MoPF6 [R-3] by WC (remark: doubtful: it includes the strain energy of another functional's geometry) => heat of formation -1.98 eV atom⁻¹